Formula; Symmetry; Case; Theory; Result
Hf6N2TiZr; P4/mmm; P4/mmm order with 67% unlike pairs; HSE03; average DOS within approximately ±0.4 eV of the Fermi level 0.761 states/eV per atom
Ga2MgN4Sn; Amm2; -; PBEsol; ΔE vs. I-42m order 60.31 meV/atom